r²SCAN+rVV10 predicts that tricarbonyl(trimethylenemethane)ruthenium adsorbed on a full inhibitor layer of octylphosphonic acid (bound by OctPO3H2 → PC8H18O3* + ½ H2; 5.0 per nm²) on clean (100) surface of TiN (1.78 nm² of surface per supercell) has a shortest distance from the molecule's H to an inhibitor's H of 2.15 Å, a height of the precursor's Ru above the undisturbed layer's top heavy atom of 2.2 Å and a net Bader charge of the adsorbed molecule of -0.01 e.
transition-state theory on rev-vdW-DF2//r²SCAN+rVV10 predicts that the reaction O-H* + Mo(NMe2)4 → O-Mo(NMe2)3* + HNMe2 (Mo(NMe2)4 = tetrakis(dimethylamido)molybdenum) on a-HfO2 slab with 6.7 surface OH per nm² (supercell area 1.19 nm², p_gas = 10 Pa) (remark: this method missed its lab check on sticking probabilities; a spin crossing wasn't calculated; its electronic state is in doubt; one patch of a glass that a learned potential made; the path was followed in a higher electronic state) has a log10 of the reverse rate constant in s⁻¹ (250 °C) of 6.2 and a log10 of the reaction probability per collision (250 °C) of -2.8.
transition-state theory on optB88-vdW//r²SCAN+rVV10 gives HfCl4 adsorbed on a full inhibitor layer of benzoic acid (bound by PhCOOH → C7H5O2* + ½ H2; 2.0 per nm²), less one molecule per cell, on W (110), bare (1.48 nm² of surface per supercell) (remark: not checked against measurements; with estimated vibrations) a Arrhenius activation energy of molecular desorption (250 °C) of 3.12 eV, a log10 of the rate constant of molecular desorption in s⁻¹ (150 °C) of -18.8, a log10 of the rate constant of molecular desorption in s⁻¹ (250 °C) of -11.7 and a log10 of the rate constant of molecular desorption in s⁻¹ (350 °C) of -6.9.
transition-state theory on optB88-vdW//r²SCAN+rVV10 predicts that bis(ethylcyclopentadienyl)ruthenium adsorbed on a full inhibitor layer of butanethiol (bound by BuSH → C4H9S* + H*; 0.7 per nm²) on SiO2 (amorphous, dried, strained exposed Si, 1.4 free OH/nm²) (1.45 nm² of surface per supercell) (remark: not checked against measurements; one patch of a glass that a learned potential made; the slab has a lower form; with estimated vibrations) has a Arrhenius activation energy of molecular desorption (250 °C) of 1.02 eV, a log10 of the rate constant of molecular desorption in s⁻¹ (150 °C) of 6.0, a log10 of the rate constant of molecular desorption in s⁻¹ (250 °C) of 8.4 and a log10 of the rate constant of molecular desorption in s⁻¹ (350 °C) of 9.9.